* orthorhombic ordered Mg0.25Hg0.5Zn0.25Te (Pmm2, orthorhombic), -2% [001] uniaxial strain: PET-OMat-S (machine-learned potential) volume per atom 34.2 A^3/atom